DFT results

Compound & Symmetry & Case & Method & Remark & ΔE$_{f}$ [eV] \\
\hline
Zn$_{8}$Hf$_{3}$Sc & No. 156 & neutral Zn monovacancy ($\mathrm{V_{Zn}}$) (site 4 of 4), 36-site supercell, all Δμ = 0 relative to the elemental phases & MACE-MPA-0 (machine-learned potential) & - & 1.67 \\
ZnCaBaSb$_{2}$ & No. 36 & neutral Zn monovacancy ($\mathrm{V_{Zn}}$), 30-site supercell, all Δμ = 0 relative to the elemental phases & HSE & doubtful: it includes the strain energy of another functional's geometry & 2.01 \\